DFT results

According to transition-state theory on optB88-vdW//r2SCAN+rVV10, the reaction O-H* + Hf(NMe2)4 → O-Hf(NMe2)3* + HNMe2 (Hf(NMe2)4 = tetrakis(dimethylamido)hafnium) at a full inhibitor layer of butyltrihydroxysilane (bound by Si(nBu)(OH)3 + H* → SiC4H11O2* + H2O; 2.8 per nm²) on a-SiO2 (4.1 OH/nm²) (cell footprint 1.45 nm², gas pressure set to 10 Pa) (remark: not checked against measurements; an unconfirmed saddle; one patch of a glass that a learned potential made; the separated products may be too high; the slab has a lower form; with estimated vibrations) has a log10 of the net rate per site in s⁻¹ at 150 °C, for this reaction in the absence of competing ones of 1.0, a log10 of the net rate per site in s⁻¹ at 250 °C, for this reaction in the absence of competing ones of 0.1 and a log10 of the net rate per site in s⁻¹ at 350 °C, for this reaction in the absence of competing ones of -0.8. According to r2SCAN+rVV10, SiMe2(NMe2)2 adsorbed on amorphous InGaZnO4 with 6.9 OH per nm² (molecular adsorption, coverage 0.86 nm⁻²) (remark: not checked against measurements; one small patch, and a learned potential made the glass; the surface is metastable, as it has a lower form; a bond of the surface opens) has an adsorption energy E_ads (negative = exothermic) of -1.29 eV. According to r2SCAN+rVV10, SiCl4 adsorbed on amorphous HfO2 with 6.7 OH per nm² (coverage 0.84 per nm², intact) (remark: one small patch, and a learned potential made the glass; at best metastable, as a reacted form is lower in r2SCAN+rVV10) has a deformation energy of the surface of 2.08 eV, an adsorbate deformation energy of 3.60 eV, an E_int between the deformed adsorbate and surface of -7.16 eV, a nonlocal correlation contribution to the adsorption energy (dispersion) of -0.51 eV, a change in vibrational zero-point energy (ZPE) due to adsorption of 0.03 eV and a top harmonic vibrational wavenumber of the adsorbate of 659 cm-1. According to HSE06-D3(BJ)//r2SCAN+rVV10, the etch step (*Si)3Si• + SF6(g) → (*Si)3SiF + SF5(g) (the dangling bond taking F from SF6) on H-terminated Si(111) (one H per surface Si atom) (1.15 nm² slab model) (remark: its k-points omit Γ, so the gap may be too wide) has a calculated pre-reaction bandgap of the thin slab with surface states of 1.49 eV, a slab valence band maximum (VBM) including surface states, relative to vacuum, before reaction of -5.30 eV, a slab LUMO energy vs. vacuum before the reaction step of -3.80 eV, a calculated transition-state bandgap of the thin slab with surface states of 1.13 eV, a calculated electronic band gap of the thin slab model at the end of the step, including surface states, with any evolved gas removed of 1.84 eV and a slab HOMO energy vs. vacuum after reaction, with any gas-phase product removed of -5.50 eV. According to r2SCAN+rVV10 on rescaled rev-vdW-DF2 geometries, subsurface Cl interstitial in Ru(0001) (most stable subsurface site at depths of 2.15 to 4.3 Å, 1.7 Cl per nm²) (remark: the same calculation in rev-vdW-DF2 missed its lab check on pure metals; metastable, as a structure with a displaced host atom lies over 1 eV lower) has a ΔE_abs(Cl) vs. HCl(g) − ½ H2(g) (< 0 exothermic) of 7.58 eV and a relative energy vs. surface Cl of 9.37 eV. According to transition-state theory on optB88-vdW//r2SCAN+rVV10, the reaction MoO2(acac)2 → C10H13MoO6* + H* (by C-H scission; MoO2(acac)2 = bis(acetylacetonato)dioxomolybdenum) on clean (110) facet of Mo (cell footprint 1.54 nm², gas pressure set to 10 Pa) (remark: r2SCAN+rVV10 missed its lab check on sticking probabilities; other bonds change too; the adsorbed molecule has a nearly broken bond) has a log10 of the net rate per site in s⁻¹ at 150 °C, for this reaction in the absence of competing ones of 4.2, a log10 of the net rate per site in s⁻¹ at 250 °C, for this reaction in the absence of competing ones of 4.1, a log10 of the net rate per site in s⁻¹ at 350 °C, for this reaction in the absence of competing ones of 4.1 and a log10 of the net rate per site in s⁻¹ at 450 °C, for this reaction in the absence of competing ones of 4.0. According to DFT-r2SCAN, V_O + N near the interface of a-SiO2 on a-InGaZnO4 (model 2) (1.7 Å into the a-SiO2 from interface 1) (remark: one site in one model; includes a wider rearrangement of the stack; not checked against measurements) has a binding energy of N relative to a free N atom (positive if bound), charge state +2 before and after binding of 3.49 eV, a dissociation energy for release of a free N atom, E_F = E_VBM of a-InGaZnO4 of 3.49 eV and a N binding energy with E_F at midgap of a-InGaZnO4 (free-atom reference, positive = bound) of 4.41 eV.